compound & space group & system & method & remark & result \\
\hline
AgAlSnS4 & Imma & holes & r2SCAN with spin–orbit coupling & The undoped crystal's own electrons and holes change the coefficient by 10 μV/K or more up to 10¹⁹ per cm³ at 900 K, and the second set's often at heavier doping and lower temperature too. Those values hang on the gap, and on giving electrons and holes the same relaxation time. r2SCAN usually makes a gap too narrow. HSE06 gives these bands a gap of 1.41 eV & Seebeck coefficient at 900 K (doping 1e+18 per cm³) 121 μV/K; Seebeck coefficient at 900 K (doping 1e+19 per cm³) 575 μV/K; Seebeck coefficient at 900 K (doping 1e+20 per cm³) 398 μV/K; Seebeck coefficient at 900 K (doping 1e+21 per cm³) 204 μV/K \\
BiGaZrO5 & C2/c & holes & HSE06 with spin–orbit coupling & - & Seebeck coefficient at 900 K (doping 1e+18 per cm³) 686 μV/K; Seebeck coefficient at 900 K (doping 1e+19 per cm³) 488 μV/K; Seebeck coefficient at 900 K (doping 1e+20 per cm³) 297 μV/K; Seebeck coefficient at 900 K (doping 1e+21 per cm³) 138 μV/K \\
beta-dirubidium oxalate & - & CB electrons & r2SCAN with spin–orbit coupling & - & Seebeck coefficient at 900 K (doping 1e+18 per cm³) -708 μV/K; Seebeck coefficient at 900 K (doping 1e+19 per cm³) -510 μV/K; Seebeck coefficient at 900 K (doping 1e+20 per cm³) -315 μV/K; Seebeck coefficient at 900 K (doping 1e+21 per cm³) -137 μV/K \\
rhombohedral potassium fluoroboratoberyllate (KBe$_2$(BO$_3$)F$_2$) & R32, No. 155 & CB electrons & r2SCAN with spin–orbit coupling & - & Seebeck coefficient at 900 K (doping 1e+18 per cm³) -568 μV/K; Seebeck coefficient at 900 K (doping 1e+19 per cm³) -371 μV/K; Seebeck coefficient at 900 K (doping 1e+20 per cm³) -184 μV/K \\
cubic Ba$_2$AuAs & Fm$\bar{3}$m, No. 225 & CB electrons & r2SCAN with spin–orbit coupling & The undoped crystal's own electrons and holes change the coefficient by 10 μV/K or more up to 10¹⁹ per cm³ at 900 K, and the second set's often at heavier doping and lower temperature too. Those values hang on the gap, and on giving electrons and holes the same relaxation time. r2SCAN usually makes a gap too narrow. HSE06 gives these bands a gap of 0.86 eV & Seebeck coefficient at 900 K (doping 1e+18 per cm³) -289 μV/K; Seebeck coefficient at 900 K (doping 1e+19 per cm³) -406 μV/K; Seebeck coefficient at 900 K (doping 1e+20 per cm³) -230 μV/K; Seebeck coefficient at 900 K (doping 1e+21 per cm³) -84 μV/K \\
monoclinic LaCO & C2/m, No. 12 & CB electrons & r2SCAN with spin–orbit coupling & - & Seebeck coefficient at 900 K (doping 1e+18 per cm³) -769 μV/K; Seebeck coefficient at 900 K (doping 1e+19 per cm³) -570 μV/K; Seebeck coefficient at 900 K (doping 1e+20 per cm³) -372 μV/K; Seebeck coefficient at 900 K (doping 1e+21 per cm³) -179 μV/K \\
barite-type barium selenate & - & free holes & HSE06 with spin–orbit coupling & The holes are so heavy that they may hop rather than move in bands, which the calculation assumes & Seebeck coefficient at 900 K (doping 1e+18 per cm³) 869 μV/K; Seebeck coefficient at 900 K (doping 1e+19 per cm³) 671 μV/K; Seebeck coefficient at 900 K (doping 1e+20 per cm³) 472 μV/K; Seebeck coefficient at 900 K (doping 1e+21 per cm³) 276 μV/K \\
orthorhombic barium orthothiosilicate (Ba$_2$SiS$_4$) & Pnma, No. 62 & free holes & r2SCAN with spin–orbit coupling & - & Seebeck coefficient at 900 K (doping 1e+18 per cm³) 774 μV/K; Seebeck coefficient at 900 K (doping 1e+19 per cm³) 576 μV/K; Seebeck coefficient at 900 K (doping 1e+20 per cm³) 377 μV/K; Seebeck coefficient at 900 K (doping 1e+21 per cm³) 179 μV/K \\
trigonal Mo$_3$Te$_2$Se$_2$S$_2$ & P3m1, No. 156 & free holes & HSE06 with spin–orbit coupling & - & Seebeck coefficient at 900 K (doping 1e+18 per cm³) 5 μV/K; Seebeck coefficient at 900 K (doping 1e+19 per cm³) 6 μV/K; Seebeck coefficient at 900 K (doping 1e+20 per cm³) 10 μV/K; Seebeck coefficient at 900 K (doping 1e+21 per cm³) 27 μV/K \\
orthorhombic Ga$_2$Al$_2$As$_2$O$_9$ & Pbam, No. 55 & CB electrons & r2SCAN with spin–orbit coupling & - & Seebeck coefficient at 900 K (doping 1e+18 per cm³) -617 μV/K; Seebeck coefficient at 900 K (doping 1e+19 per cm³) -419 μV/K; Seebeck coefficient at 900 K (doping 1e+20 per cm³) -228 μV/K; Seebeck coefficient at 900 K (doping 1e+21 per cm³) -77 μV/K \\
monoclinic Mg$_2$AsPO$_7$ & Cm, No. 8 & CB electrons & r2SCAN with spin–orbit coupling & - & Seebeck coefficient at 900 K (doping 1e+18 per cm³) -552 μV/K; Seebeck coefficient at 900 K (doping 1e+19 per cm³) -355 μV/K; Seebeck coefficient at 900 K (doping 1e+20 per cm³) -170 μV/K \\
rhombohedral silver tantalate (AgTaO$_3$) & R$\bar{3}$c, No. 167 & free holes & r2SCAN with spin–orbit coupling & - & Seebeck coefficient at 900 K (doping 1e+18 per cm³) 886 μV/K; Seebeck coefficient at 900 K (doping 1e+19 per cm³) 688 μV/K; Seebeck coefficient at 900 K (doping 1e+20 per cm³) 490 μV/K; Seebeck coefficient at 900 K (doping 1e+21 per cm³) 292 μV/K \\
WC-type molybdenum monocarbide & - & CB electrons & HSE06 with spin–orbit coupling & - & Seebeck coefficient at 900 K (doping 1e+18 per cm³) 19 μV/K; Seebeck coefficient at 900 K (doping 1e+19 per cm³) 19 μV/K; Seebeck coefficient at 900 K (doping 1e+20 per cm³) 19 μV/K; Seebeck coefficient at 900 K (doping 1e+21 per cm³) 18 μV/K \\
PNF2 & Cmc21 & electrons & HSE06 with spin–orbit coupling & - & Seebeck coefficient at 900 K (doping 1e+18 per cm³) -677 μV/K; Seebeck coefficient at 900 K (doping 1e+19 per cm³) -480 μV/K; Seebeck coefficient at 900 K (doping 1e+20 per cm³) -300 μV/K; Seebeck coefficient at 900 K (doping 1e+21 per cm³) -166 μV/K \\
tetragonal ZnBe$_3$O$_4$ & I$\bar{4}$2m, No. 121 & free holes & HSE06 with spin–orbit coupling & - & Seebeck coefficient at 900 K (doping 1e+18 per cm³) 849 μV/K; Seebeck coefficient at 900 K (doping 1e+19 per cm³) 651 μV/K; Seebeck coefficient at 900 K (doping 1e+20 per cm³) 453 μV/K; Seebeck coefficient at 900 K (doping 1e+21 per cm³) 265 μV/K \\
LiGaS2 & Pna21 & holes & HSE06 with spin–orbit coupling & - & Seebeck coefficient at 900 K (doping 1e+18 per cm³) 722 μV/K; Seebeck coefficient at 900 K (doping 1e+19 per cm³) 524 μV/K; Seebeck coefficient at 900 K (doping 1e+20 per cm³) 330 μV/K; Seebeck coefficient at 900 K (doping 1e+21 per cm³) 155 μV/K \\
zinc-blende aluminium nitride & - & free holes & HSE06 with spin–orbit coupling & - & Seebeck coefficient at 900 K (doping 1e+18 per cm³) 859 μV/K; Seebeck coefficient at 900 K (doping 1e+19 per cm³) 661 μV/K; Seebeck coefficient at 900 K (doping 1e+20 per cm³) 463 μV/K; Seebeck coefficient at 900 K (doping 1e+21 per cm³) 267 μV/K \\
triclinic C$_{18}$H$_{24}$CdN$_{10}$O$_6$ & P$\bar{1}$, No. 2 & free holes & r2SCAN with spin–orbit coupling & The holes are so heavy that they may hop rather than move in bands, which the calculation assumes & Seebeck coefficient at 900 K (doping 1e+18 per cm³) 763 μV/K; Seebeck coefficient at 900 K (doping 1e+19 per cm³) 565 μV/K; Seebeck coefficient at 900 K (doping 1e+20 per cm³) 366 μV/K; Seebeck coefficient at 900 K (doping 1e+21 per cm³) 170 μV/K \\
cubic RbMgBO$_3$ & P2$_1$3, No. 198 & free holes & HSE06 with spin–orbit coupling & The holes are so heavy that they may hop rather than move in bands, which the calculation assumes & Seebeck coefficient at 900 K (doping 1e+18 per cm³) 830 μV/K; Seebeck coefficient at 900 K (doping 1e+19 per cm³) 632 μV/K; Seebeck coefficient at 900 K (doping 1e+20 per cm³) 433 μV/K; Seebeck coefficient at 900 K (doping 1e+21 per cm³) 232 μV/K \\
rhombohedral CdAlSbS & R3m, No. 160 & free holes & r2SCAN with spin–orbit coupling & The undoped crystal's own electrons and holes change the coefficient by 10 μV/K or more up to 10¹⁸ per cm³ at 600 K and up to 10¹⁹ at 900 K, and the second set's often at heavier doping and lower temperature too. Those values hang on the gap, and on giving electrons and holes the same relaxation time. r2SCAN usually makes a gap too narrow. HSE06 gives these bands a gap of 0.83 eV & Seebeck coefficient at 900 K (doping 1e+18 per cm³) 80 μV/K; Seebeck coefficient at 900 K (doping 1e+19 per cm³) 339 μV/K; Seebeck coefficient at 900 K (doping 1e+20 per cm³) 182 μV/K; Seebeck coefficient at 900 K (doping 1e+21 per cm³) 80 μV/K \\
triclinic KYHP$_3$O$_{10}$ & P$\bar{1}$, No. 2 & free holes & r2SCAN with spin–orbit coupling & The holes are so heavy that they may hop rather than move in bands, which the calculation assumes & Seebeck coefficient at 900 K (doping 1e+18 per cm³) 772 μV/K; Seebeck coefficient at 900 K (doping 1e+19 per cm³) 574 μV/K; Seebeck coefficient at 900 K (doping 1e+20 per cm³) 375 μV/K; Seebeck coefficient at 900 K (doping 1e+21 per cm³) 176 μV/K \\
GeSi2O6 & C2/c & holes & r2SCAN with spin–orbit coupling & - & Seebeck coefficient at 900 K (doping 1e+18 per cm³) 803 μV/K; Seebeck coefficient at 900 K (doping 1e+19 per cm³) 605 μV/K; Seebeck coefficient at 900 K (doping 1e+20 per cm³) 407 μV/K; Seebeck coefficient at 900 K (doping 1e+21 per cm³) 215 μV/K \\
orthorhombic TlHgAsS$_3$ & Cmce, No. 64 & free holes & HSE06 with spin–orbit coupling & - & Seebeck coefficient at 900 K (doping 1e+18 per cm³) 739 μV/K; Seebeck coefficient at 900 K (doping 1e+19 per cm³) 540 μV/K; Seebeck coefficient at 900 K (doping 1e+20 per cm³) 343 μV/K; Seebeck coefficient at 900 K (doping 1e+21 per cm³) 154 μV/K \\
MgHg2S3 & Cmc21 & electrons & HSE06 with spin–orbit coupling & - & Seebeck coefficient at 900 K (doping 1e+18 per cm³) -418 μV/K; Seebeck coefficient at 900 K (doping 1e+19 per cm³) -228 μV/K; Seebeck coefficient at 900 K (doping 1e+20 per cm³) -83 μV/K \\